r²SCAN run on LaPdAl2 [Cmcm] finished: ⟨q_Bader⟩(La) = 1.39 e, ⟨q_Bader⟩(Pd) = -3.12 e, ⟨q_Bader⟩(Al) = 0.87 e
r²SCAN run on Sc4CoRh2Zn [R-3m] finished: ⟨q_Bader⟩(Sc) = 1.51 e, ⟨q_Bader⟩(Co) = -1.15 e, ⟨q_Bader⟩(Rh) = -2.01 e, ⟨q_Bader⟩(Zn) = -0.88 e
r²SCAN run on ZrPtZn5 [#123] finished: ⟨q_Bader⟩(Zr) = 1.41 e, ⟨q_Bader⟩(Pt) = -1.32 e, ⟨q_Bader⟩(Zn) = -0.02 e
r²SCAN+U+rVV10 run on Tl3WBr6 [#14] finished: ⟨q_Bader⟩(Tl) = 0.70 e, ⟨q_Bader⟩(W) = 1.58 e, ⟨q_Bader⟩(Br) = -0.61 e